Calculated properties

* SnMg4SiO8 (C2/m, #12), neutral Va_O defect (next to 3 Mg and 1 Sn), supercell size: 28 atoms, reference: pure elements: HSE06 defect formation energy 4.57 eV
* MgZn2S2Se (Cm), Te substituting for S (next to 1 Mg and 3 Zn), 1 in 12: r2SCAN lattice constant a 13.14 Å, lattice constant b 3.970 Å, lattice constant c 5.629 Å, mean distance from the doped site to its 4 nearest neighbours 2.622 Å, change in volume per atom 2.237 %